At the r²SCAN level, Th segregated at the Σ3 (111)[1-10] symmetric tilt grain boundary in fcc Ir (A = 0.77 nm² per solute) (remark: this method missed its lab check) shows an impurity segregation energy from substitutional solution in bulk iridium, energetically most favourable site (negative if bound) of -0.21 eV.